Compound & Space group & System & Functional & Remark & Formation energy [eV] \\
\hline
Al$_{3}$CuHf$_{2}$ & R$\bar{3}$m & neutral Al-on-Cu antisite defect (AlCu), 24-atom cell, from the pure elements & PET-OMat-S (machine-learned potential) & - & -0.12 \\
MoNbS$_{8}$W$_{2}$ & P3m1 & neutral S vacancy (VS) (site 8 of 8), 36-atom cell, from the pure elements & PET-OMat-S (machine-learned potential) & doubtful: it includes the strain energy of another functional's geometry & 2.78 \\
BaSr2Ti3O9 & P-3m1 & neutral O vacancy (site 1 of 2), 30-atom cell, from the pure elements & r²SCAN & - & 5.82 \\
VW2N3 & R32 & neutral V vacancy, 24-atom cell, from the pure elements & SevenNet-l3i5 (machine-learned potential) & - & 1.21 \\